{"compound": "clean silicon (100) surface with p(2×2) dimer buckling", "system": "band of the antisymmetric C-H stretch of CH3 bonded to N (mixed with the antisymmetric C-H stretch of CH3 bonded to C; the higher in wavenumber of 2 such; 6 modes per cell) at the reacting site after the step Hf(NEtMe)4 → Hf(NEtMe)3* + NEtMe*, in-plane cell area of 1.2 nm²", "method": "PBEsol", "remark": "not checked against measurements; the product may have lower forms", "IR intensity per cell with the field normal to the surface [km/mol]": 13}
{"compound": "β-Si₃N₄(0001) surface terminated with 6.0 NH₂ and 6.0 NH per nm²", "system": "band of the N-H stretch of weakly hydrogen-bonded NH bonded to two Si (one mode per cell) at the reacting site before the step N-HfCl3* + NH3 → N-HfCl2(NH2)* + HCl (earlier: HfCl4 binds at N-H and loses Cl as HCl), in-plane cell area of 1.5 nm²", "method": "rev-vdW-DF2", "remark": "not checked against measurements", "IR intensity per cell with the field normal to the surface [km/mol]": 11}
{"compound": "α-cristobalite SiO₂(101) at a coverage of 4.9 NH₂ nm⁻²", "system": "band of the umbrella of CH3 bonded to C (3 modes per cell) at the reacting site after the step N-H* + Hf(NEtMe)4 → N-Hf(NEtMe)3* + HNEtMe, in-plane cell area of 1.6 nm²", "method": "r2SCAN+rVV10", "remark": "not checked against measurements; one of several forms of this termination; the product may have lower forms", "IR intensity per cell with the field normal to the surface [km/mol]": 2.8}
{"compound": "hydroxylated α-Al₂O₃(0001) with a bridging OH density of 15.3 nm⁻²", "system": "band of the rock of CH3 bonded to Si (mixed with the bend of OH bonded to two Al; the highest in wavenumber of 3 such; 3 modes per cell) at the reacting site after the step O-H* + SiMe3Cl → O-SiMe3* + HCl, in-plane cell area of 1.4 nm²", "method": "PBEsol", "remark": "not checked against measurements; the product may have lower forms", "IR intensity per cell with the field normal to the surface [km/mol]": 19}
{"compound": "hydroxyl-terminated monoclinic HfO₂(1̄11) with 2.3 terminal and 2.3 bridged OH per nm²", "system": "band of the Hf-O stretch of OH bonded to Hf (mixed with the torsion of OH bonded to Hf; one mode per cell) at the reacting site before the step OH* + EtSH → SEt* + H2O, in-plane cell area of 1.3 nm²", "method": "r2SCAN+rVV10", "remark": "not checked against measurements", "IR intensity per cell with the field normal to the surface [km/mol]": 3.7}